DFT results

Calculations on Zn_Mn (next to 2 Ir and 10 Mn) in Mn₅Ir in P-62m (1 in 30) with PBEsol yield a ΔE_sub of 0.79 eV.
With r2SCAN, we obtain for Hg substituting for Al (3-fold site) in Ga2Al2N3P in R3m (1 in 8) a lattice constant a of 3.289 Å, a c-axis length of 33.59 Å, a mean dopant–neighbour distance over the 3 closest atoms of 2.267 Å and a change in average atomic volume of 2.125 %.
Calculations on the (10-10) surface of MgSc2Pd3 in P-3m1 (7.9 Å film) with r2SCAN yield a work function of 3.59 eV.
Experimentally, undoped CdTe (sphalerite, F-43m) has a band gap of 1.5 eV (at Γ). With HSE06, we obtain for Ca_Cd in cinnabar-type CdTe (16.7% Ca) a computed largest gap near EF of 1.195 eV and a computed energy gap between occupied and unoccupied states of 1.195 eV.
With HSE06, we obtain for Co₃Ga₂Ge₂ in Immm an E_f of 0.01 eV per atom.
With evGW0@r2SCAN, we obtain for Te_Se[0] (site 3 of 3) in Mg₂Zn₃Se₃Te₂ in Cm (30-atom cell) a computed largest gap near EF of 2.882 eV and a computed energy gap between occupied and unoccupied states of 2.882 eV.
With HSE06, we obtain for Ba₂MgS₂I₂ in I4/mmm an E_f of -2.01 eV per atom.
Calculations on Bi substituting for Ge in BeCdGeO4 in I-4 (1 in 5) with HSE06 (remark: doubtful: it includes the strain energy of another functional's geometry) yield a ΔE_sub of 4.41 eV.
Calculations on the μ-Ta₇Ni₆ (10-11) surface (8.3 Å film) with PBEsol yield a surface energy γ of 3.08 J/m².
Calculations on the WNiSi (001) surface in Pnma (6.9 Å film) with r2SCAN+rVV10 (remark: doubtful: it includes the strain energy of another functional's geometry) yield a surface energy γ of 3.10 J/m².
Calculations on Ti₁₂AgIn₃ in P4/mmm with SOGGA11 yield a near-Fermi-level density of states (DOS, window half-width ≈ 0.4 eV) of 1.387 states/eV per atom.
With N12, we obtain for the CuAu₅Sn₄ (110) surface in I4 (5.9 Å film) (remark: doubtful: it includes the strain energy of another functional's geometry) a surface energy γ of 0.41 J/m².
Calculations on the Ag₃Te (0001) surface in P6₃/mmc (4.7 Å film) with r2SCAN+SOC yield a surface energy γ of 0.66 J/m².
With r2SCAN, we obtain for Zn_Cd[0] in Cd₂HgZnS₄ in Pmm2 (32-atom cell) an average outward displacement of the defect's nearest neighbors of -0.168 Å and a greatest distance moved by any host atom of 0.175 Å.
With r2SCAN, we obtain for ScAl2Si in I-4m2 a near-Fermi-level density of states (DOS, window half-width ≈ 0.4 eV) of 0.344 states/eV per atom.
Calculations on V_Sr[0] in Sr₂Au₆Zn₃ in R-3c (44-atom cell) with r2SCAN yield an average outward displacement of the defect's nearest neighbors of -0.039 Å and a greatest distance moved by any host atom of 0.170 Å.